First-principles data

## zinc-blende GaSb(110) slab (No. 216), t_film = 8.6 Å
WC results
CBM depth below vacuum: 4.00 eV
experimental value: electron affinity = 4.06 eV (single crystal, (110) face, photoelectric threshold minus gap)

## Sn4S7Se (No. 6), neutral sulfur vacancy (VS) (site 6 of 7), relative to the pure elements, supercell of 24 atoms
PBE+D3(BJ) results
formation energy: 1.78 eV